First-principles data

| Compound | Space group | Method | Result | expt. |
|---|---|---|---|---|
| tungsten(IV) telluride | P-6m2 | r²SCAN+rVV10 | ΔE(VB1–VB2) 0.05 eV | - |
| Ca5As2OS | Cmc2_1 | r²SCAN | a-axis electron effective mass 0.20 mₑ; effective mass of electrons along the crystallographic c axis 0.47 mₑ; conduction-band effective mass along b 2.5 mₑ | - |
| LaPt3P | P4mm | HSE06 | calculated Eg 0.0 eV | LaPt3P (antiperovskite-based tetragonal, P4/nmm): band gap 0 eV (a metal, no gap) |
| Mn9Co4Ga11 | Cm | r²SCAN | ⟨V_Bader⟩(Mn) 12.9 Å³; ⟨V_Bader⟩(Co) 12.8 Å³; ⟨V_Bader⟩(Ga) 14.9 Å³ | - |
| Ba2Au6GaSi | Fm-3m | r²SCAN | ε″ (interband, 3 eV) 16; ε″ (interband, 5 eV) 4.9 | - |
| LiYbP4O12 | C2/c | HSE06 | calculated direct gap Eg^dir 4.95 eV | - |
| TlEuMo2O8 | P4/nnc | r²SCAN | Pugh ratio (K/G) 1.75; longitudinal acoustic velocity 3.90 km s⁻¹; transverse elastic wave velocity vt 2.22 km s⁻¹; average speed of sound 2.47 km s⁻¹; Debye temperature (ΘD) 295 K; minimum lattice thermal conductivity κ_min 0.75 W/m·K | - |
| Na2TlSbCl6 | R3 | r²SCAN+rVV10 shifted to the HSE06 gap | refractive index at 589 nm (E ⊥ c) 2.01; refractive index at 589 nm for light polarized along c 1.99 | - |